Simulation summary

MoxW1−xS2 (x = 0.25)/MoSe2 vdW heterojunction by HSE06 with r²SCAN's spin-orbit shift → computed lower sheet's gap 1.79 eV, computed upper sheet's gap 2.05 eV
SnS2/ZrNCl vdW heterojunction by HSE06 with r²SCAN's spin-orbit shift → computed lower sheet's gap 2.88 eV, computed upper sheet's gap 2.46 eV
ZrSSe/PtSSe vdW heterojunction by HSE06 with r²SCAN's spin-orbit shift → computed lower sheet's gap 2.11 eV, computed upper sheet's gap 1.38 eV
WSi2N4/HfNI vdW heterojunction by HSE06 with r²SCAN's spin-orbit shift → computed lower sheet's gap 1.37 eV, computed upper sheet's gap 2.73 eV